{"compound": "α-quartz SiO2(0001) with 9.7 geminal silanols per nm²", "system": "etch step (*O)2SiCl2 + HF(g) → (*O)SiCl2F + *OH (HF breaking the Si-O back bond), 1.44 nm² cell", "method": "transition-state theory on RPBE//r²SCAN+rVV10", "remark": "r2SCAN+rVV10 missed its lab check on barriers", "log10 of the rate of passage through the TS in s⁻¹ per free site from the gas-phase reactant at 1 Torr and 25 °C": -23.0, "log10 of the rate of passage through the TS in s⁻¹ per free site from the gas-phase reactant at 1 Torr and 250 °C": -12.1, "log10 of the rate of passage through the TS in s⁻¹ per free site from the gas-phase reactant at 1 Torr and 600 °C": -6.3}
{"compound": "Cl-terminated Si(001)-(2×1)", "system": "reaction GeCl2(g) + Cl* → GeCl3* (insertion in a surface bond) at a surface Si atom, A_cell = 2.36 nm²", "method": "transition-state theory on rev-vdW-DF2//r²SCAN+rVV10", "remark": "not checked against measurements", "lg(r/s⁻¹) per vacant site for reaction from the gas phase at 400 °C and 1 Torr": -3.8, "lg(r/s⁻¹) per vacant site for reaction from the gas phase at 600 °C and 1 Torr": -2.6, "lg(r/s⁻¹) per vacant site for reaction from the gas phase at 800 °C and 1 Torr": -1.8, "lg(r/s⁻¹) per vacant site for reaction from the gas phase at 1000 °C and 1 Torr": -1.3, "lg(k/s⁻¹) for passage over the barrier from the adsorbed state at 400 °C": 5.2, "lg(k/s⁻¹) for passage over the barrier from the adsorbed state at 600 °C": 6.6}